| Compound | Symmetry | Functional | Calculated direct gap Eg,dir [eV] |
|---|---|---|---|
| Au3CsRb2Sb2 | R-3m, No. 166 | r2SCAN+D3(BJ) | 1.399 |